Simulation summary

DFT-LDA run on Be₂VO₃F₃ in #5 finished: density = 2.60 g/cm³
r²SCAN run on PtBeSi in #216 finished: density = 8.99 g/cm³, energy above competing phases = 61 meV/atom, cohesive energy = 5.23 eV/atom, states at Fermi level = 0.37 per eV per atom
r²SCAN run on La₃AgGeS₇ in #173 finished: density = 4.86 g/cm³, energy above competing phases = -36 meV/atom, cohesive energy = 5.04 eV/atom; vs experiment: density = 4.966 g/cm³ (hexagonal, calculated from X-ray cell)
r²SCAN run on LuPO₄ in #180 finished: density = 5.48 g/cm³, energy above competing phases = 72 meV/atom, cohesive energy = 6.37 eV/atom; vs experiment: LuPO4 (I41/amd): density = 6.53 g/cm³
r²SCAN run on IrOsO₄ in #65 finished: density = 11.61 g/cm³, cohesive energy = 5.47 eV/atom, states at Fermi level = 0.187 per eV per atom
r2SCAN+D4 run on TaOI₂ in #12 finished: density = 6.83 g/cm³, energy above competing phases = -16 meV/atom
r²SCAN run on CsTaF₆ in #146, spin-paired calculation finished: density = 4.56 g/cm³, cohesive energy = 5.26 eV/atom
r²SCAN run on Th₃Si₄ in #115 finished: density = 8.44 g/cm³, cohesive energy = 5.88 eV/atom, states at Fermi level = 0.709 per eV per atom
r2SCAN+D4 run on La₂ZnO₂I₄ in #115 finished: density = 5.41 g/cm³, energy above competing phases = 3 meV/atom
r²SCAN run on La₂DyAl in #139, spin-paired calculation finished: density = 6.58 g/cm³, states at Fermi level = 1.032 per eV per atom
r2SCAN+rVV10 run on CsVF₆ in #166 finished: density = 3.67 g/cm³, energy above competing phases = 8 meV/atom, cohesive energy = 4.52 eV/atom
r2SCAN+rVV10 run on Ra₂Ba₂P₂O in #139 finished: density = 5.87 g/cm³, energy above competing phases = -26 meV/atom, cohesive energy = 4.18 eV/atom